Calculated properties

SevenNet-0 (machine-learned potential) predicts that monoclinic CoFe₅MnGe [Cm] has a volume of 11.6 Å³ per atom.
HSE predicts that monoclinic SnMo₂ZrSe₈ [P2/m] has a D(E) averaged from about 0.4 eV below to about 0.4 eV above EF of 0.210 states/eV per atom.
r²SCAN gives orthorhombic Pd₅Ni₅V₂ [Pmmm] (using the Nb₂Ni₅Pd₅ cell parameters) (remark: doubtful) a mean nearest-neighbor separation of 2.603 angstrom and a V-site bond length averaged over the 12 nearest neighbours of 2.647 angstrom.
HSEsol predicts that monoclinic CrMg₃N₄ [C2/m] has a calculated minimum direct band gap of 2.514 eV.
WC gives monoclinic Zn₈S₆TeSe [Pm] a calculated band-gap energy of 1.88 eV.
r²SCAN predicts that hexagonal Mo₂WSe₆ [P-6m2] has a calculated minimum direct band gap of 1.458 eV.
LDA gives tetragonal Fe₂USi₂ [I4/mmm] a D(E) averaged from about 0.2 eV below to about 0.2 eV above EF of 0.892 states/eV per atom and a maximum local spin moment of 0.000 μ_B.
GGA-PBEsol gives hexagonal ordered Cu₅Al₀.₅In₀.₅ [P-62m] (+2% (0001) biaxial strain, out-of-plane dimension fixed) a D(E) averaged from about 0.4 eV below to about 0.4 eV above EF of 0.294 states/eV per atom, an elastic strain energy of 9.455 meV per atom and a mean biaxial stress (tension positive) of 6.215 GPa.
PET-OMat-S (machine-learned potential) gives Zr2W2N3 [C2/m] (+1.6% uniaxial strain along [100], other dimensions held) an elastic strain energy of 3.810 meV per atom and a uniaxial normal stress (compression negative) of 6.049 GPa.
LDA gives YSc2Al2N5 [C2/m] a calculated band-gap energy of 0.66 eV.
r²SCAN gives TiMoN2 [P63/mmc] a D(E) averaged from about 0.2 eV below to about 0.2 eV above EF of 0.424 states/eV per atom.
SevenNet-l3i5 (machine-learned potential) gives trigonal NiCo₂Nb₃Si₃ [P3m1] (under uniaxial strain of +1% in the [0001] direction) an elastic strain energy of 0.259 meV per atom and a uniaxial normal stress (compression negative) of 0.565 GPa.
r2SCAN+D3(BJ) predicts that monoclinic SnZr₄S₁₀ [C2/m] has a density of 3.895 g/cm³, a mean nearest-neighbor separation of 2.545 angstrom, a cell parameter a of 13.32 angstrom, a b-axis lattice constant of 3.664 angstrom, a lattice parameter c of 14.08 angstrom and a lattice parameter β (conventional cell) of 93.49 deg.
GGA-PBEsol gives CrPd12 [Im-3] (remark: not the ground state) a C44 of 45.65 GPa, a maximum local spin moment of 1.613 μ_B, a polycrystalline Poisson's ratio ν (Hill average) of 0.366, a polycrystalline longitudinal sound velocity of 4.729 km/s, a transverse sound velocity vt of the polycrystalline aggregate of 2.172 km/s and a Debye temperature ΘD from the average sound velocity of 296.9 K.
DD-RSH-CAM predicts that orthorhombic Cs₄Cu₂PBi [Amm2] has a calculated band-gap energy of 1.76 eV.
vdW-DF2 predicts that trigonal NiRh₂ [P-3m1] (remark: doubtful: it includes the strain energy of another functional's geometry) has a ΔEf of 0.21 eV per atom.
r²SCAN gives orthorhombic Sn₂CdS₃ [Cmcm] a calculated band-gap energy of 0.00 eV.
LDA gives palmierite-type strontium orthovanadate (under biaxial strain of -1% in the (10-10) plane) (remark: doubtful) a hole conductivity effective mass (directional harmonic mean) of 2.009 mₑ.
EAM (force field) gives orthorhombic Ni₅PtCo₆ [Immm] (remark: without LO-TO splitting) a highest Γ-point phonon frequency of 310 cm^-1.
WC predicts that FeNi5 [P4/mmm] has a D(E) averaged from about 0.2 eV below to about 0.2 eV above EF of 1.247 states/eV per atom, a spin polarization around the Fermi energy of -72.52 % and a maximum local spin moment of 2.652 μ_B.
r²SCAN predicts that hexagonal Ti₄C₂AsSe [P-6m2] has a calculated band-gap energy of 0.00 eV.
LDA predicts that tetragonal ZrV₄ [I4/m] has a D(E) averaged from about 0.2 eV below to about 0.2 eV above EF of 1.614 states/eV per atom.
r²SCAN predicts that tetragonal Ta₂Hf₃C₃N₂ [I4/mmm] has a C33 of 572.7 GPa, a C44 of 167.9 GPa, a polycrystalline Poisson's ratio ν (Hill average) of 0.227, a polycrystalline longitudinal sound velocity of 6.302 km/s, a transverse sound velocity vt of the polycrystalline aggregate of 3.745 km/s and a Debye temperature ΘD from the average sound velocity of 545.5 K.
r²SCAN gives monoclinic IrHf₂Si₂ [C2/m] (at 4 gigapascals) a largest Hf–ligand distance in the first coordination shell of 3.416 angstrom and a ΔV/V of -1.950 %.
r²SCAN predicts that tetragonal SnTl₂H₅F [I4mm] has a volume of 16.2 Å³ per atom.
SOGGA gives orthorhombic AlIn₄P₂Sb₃ [Imm2] a min. optical phonon freq. at Γ (imag. as negative) of 26.84 cm^-1.
GGA-PBEsol gives rhombohedral NiIn₂Co₅ [R3m] (under biaxial strain of +2% in the (10-10) plane) a volume of 13.3 Å³ per atom.
r2SCAN+rVV10 predicts that orthorhombic NiRuIrMgC [Pmmm] has a calculated band-gap energy of 0.00 eV.
HSE gives Y2Si2O7 [Fd-3m] (+1% uniaxial strain along [110], other dimensions held) a calculated band-gap energy of 6.63 eV.
N12 gives tetragonal ordered Cd₀.₂Hg₀.₈Se [I-4] (under biaxial strain of -4.5% in the (001) plane) an elastic strain energy of 16.73 meV per atom and a mean biaxial stress (tension positive) of -2.031 GPa.
GGA-PBEsol gives cubic uranium trisilicide [Pm-3m] a calculated band-gap energy of 0.00 eV. As measured, it has a band gap of 0 eV (cubic, metallic, no gap).
r²SCAN predicts that tetragonal CSi₃ [P-4m2] has a Debye temperature ΘD from the average sound velocity of 802.2 K.